Computed values

The boron–aluminum complex (BC–AlSi) in 4H-SiC (4H polytype, charge -1, spin 1/2, on the hexagonal site of Si and the quasi-cubic site of C, about Cs symmetry, nucleus: Si with 3 C at 1.89 to 1.91 Å and 1 B at 1.91 Å, 1.91 Å from the atom with the most spin, mean of 2 alike) was studied in HSE06 hybrid DFT (remark: the isotropic part lacks core polarization), where its A_iso(²⁹Si) equals 19.2 MHz and its ²⁹Si anisotropic hyperfine parameter b (with A∥ = a + 2b) equals -2.33 MHz.
The antimony–platinum complex (SbSi–PtSi) in diamond cubic Si (charge 0, spin 1/2, about Cs symmetry, nucleus: Si with 4 Si at 2.35 to 2.37 Å, 3.85 Å from the atom with the most spin, mean of 2 alike) was studied in HSE06 hybrid DFT (remark: the isotropic part lacks core polarization), where its A_iso(²⁹Si) equals -38.4 MHz and its ²⁹Si anisotropic hyperfine parameter b (with A∥ = a + 2b) equals -4.92 MHz.